First-principles data

Compound & Space group & Case & Method & Remark & Highest phonon wavenumber at q = 0 (without LO–TO splitting) [1/cm] \\
\hline
PbSi3CGe3 & Amm2 & on the lattice of SnSi3CGe3 & HSE06 & without LO-TO splitting & 660 \\
Ni3 Si1 Zn2 & R-3m & - & PET-OMat-S (machine-learned potential) & without LO-TO splitting & 488 \\
Sb4 Se3 & R-3m & - & rVV10 & without LO-TO splitting & 181 \\
Ag4 Ca1 In2 Sr5 & C2/m & - & r²SCAN & without LO-TO splitting & 163 \\
Sb1 Ta1 Ti2 & P4/mmm & - & MACE-MPA-0 (machine-learned potential) & without LO-TO splitting & 181 \\
O7 Si2 Sn1 Ti1 & C2 & constrained to the SnZrSi2O7 lattice & r²SCAN & without LO-TO splitting & 959 \\
Ca1 Fe1 O4 & I-4 & constrained to the CaRuO4 lattice & r²SCAN & without LO-TO splitting & 847 \\
ilmenite-type ZnGeO3 & R-3 & +2.4% biaxial strain in the (0001) plane, other dimensions held & r²SCAN & without LO-TO splitting & 669 \\
Al1 Cu2 In1 S1 Se3 & P1 & - & r²SCAN & without LO-TO splitting & 403 \\
Ru1 V5 & Cmmm & - & r²SCAN & without LO-TO splitting & 307 \\
Nb3Ni2 & I4/mmm & on the lattice of Nb3Pd2 & r²SCAN & without LO-TO splitting & 177 \\
Pd7 Zn1 & Fm-3m & - & r²SCAN & without LO-TO splitting & 238 \\